First-principles data

GGA-PBE run on H6 Na3 O7 Ta1 (R3), +2.4% (0001) biaxial strain finished: strain perpendicular to the (0001) plane = -1.019 %
HSE run on Cr1 Mo1 O6, two-dimensional (2D) nanosheet, biaxially strained in plane by +1% (remark: doubtful) finished: ionization energy = 9.89 eV
PBE+D3(BJ) run on Mo3 S8 W1 (Imm2), -0.5% (010) biaxial strain finished: E(ε) − E(0) = 0.908 meV atom⁻¹, average in-plane normal stress (+ tensile, − compressive) = -1.461 GPa
vdW-DF-cx run on Hg1 Se1 Te1 Zn1 (R3m), +2% strain applied along the [11-20] axis finished: lowest zone-centre optic mode frequency (negative when imaginary) = 15.98 cm-1
r²SCAN run on O5 Ti1 W1 (Amm2), +1.2% (001) biaxial strain finished: mean atomic volume = 13.2 A^3/atom
GGA-PBEsol run on Fe1 Mn1 P2 (Pmn21) finished: d_max from Mn to its first coordination shell = 2.311 Å
GGA-PBE run on Co1 Ge3 Pd2 Ti3 (Amm2), -1% strain applied along the [001] axis finished: calculated band gap = 0.00 eV
GGA-PBE run on Be12Mn (I4/mmm) finished: electronic density of states near the Fermi level (within about 0.4 eV) = 0.192 states/eV per atom, spin polarization near the Fermi level = -18.29 %, largest local spin magnetic moment μ_spin = 1.736 μ_B